[DFT (PBEsol)] InZnNO (space group Pmc2₁, #26), (010) facet, slab thickness = 17.4 Å: CBM depth below vacuum = 5.3 eV
[r2SCAN meta-GGA] KH (space group Fm-3m), neutral K interstitial, 32-atom cell (remark: doubtful): net spin magnetic moment per cell = 0.210 μB, maximum spin magnetic moment on a single atom = 0.002 μB
[r2SCAN meta-GGA] La₃GeN, slab model of the (100) surface, ca. 10 Å thick, in the ordered crystal's own setting: calculated VBM–CBM gap = 0.0 eV
[HSE06 hybrid DFT] Al₂Cu₂Co (space group I4mm, #107), (110) facet, slab thickness = 8.4 Å: electron work function = 4.6 eV
[PET-MAD-S 1.6 (machine-learned potential)] Ti₂AgLi₃Cs₄Te₈ (space group C2, #5): polycrystalline shear wave velocity = 1.291 km/s, Debye temperature from elastic constants = 129.2 K
[r2SCAN meta-GGA] CdHfTiO5 (space group Cmc21): median optical excitation energy = 7.477 eV
[r2SCAN+D3(BJ)] Pd5CuGa6 (space group Cmmm), (010) surface, 6.5 Å film (remark: doubtful): electronic DOS in a window of about ±0.2 eV centered on the Fermi energy = 0.395 states/eV per atom
[PBEsol+DMFT] TaCo5 (space group Cmmm), Hf substituting for Ta, 1 in 6: maximum long-time d-shell magnetic moment in the paramagnetic phase = 0.601 μB, maximum equal-time d-shell moment = 1.551 μB